Computed values

crystal & symmetry & method & theoretical band-gap energy [eV] \\
\hline
SrSn$_2$As$_2$ & R$\bar{3}$m & HSE06 hybrid DFT & 0.00 \\
LiNp$_3$Sb$_5$ & P6$_3$/mcm & r2SCAN+rVV10 & 0.00 \\
KGaF$_4$ & Cmc2$_1$ & r2SCAN meta-GGA & 5.84 \\
Tl2Si2S5 & I-4 & HSE06 hybrid DFT & 3.11 \\